{"compound": "Zn2SnGeN4 (010)", "space_group": "Pmn21, No. 31", "system": "top layer Zn2N2, then SnGeN, from the bulk band edges", "method": "DFT-r2SCAN", "ionization potential (IP) [eV]": 5.57}
{"compound": "La3ZnN (10-11)", "space_group": "R-3c, No. 167", "system": "top layer La, then LaZn", "method": "r2SCAN+rVV10", "workfunction [eV]": 3.14}
{"compound": "Mg3ZnO4", "space_group": "P-43m", "system": "(110) surface, ending in MgZnO2 over Mg2O2, from the bulk band edges", "method": "DFT-r2SCAN", "ionization potential (IP) [eV]": 6.35}
{"compound": "Hg3Se2Cl2", "space_group": "I213, No. 199", "system": "Se vacancy (V(Se)), at the chemical potential limit most favorable to the defect", "method": "r2SCAN+rVV10 with HSE06 band edges", "remark": "further charges may be stable", "ΔEf(q = +2) with the Fermi energy at the VBM [eV]": -1.98, "ΔEf(q = 0) with the Fermi energy at the VBM [eV]": 1.05, "ΔEf(q = -1) with the Fermi energy at the VBM [eV]": 3.64, "ΔEf(q = -2) with the Fermi energy at the VBM [eV]": 6.06}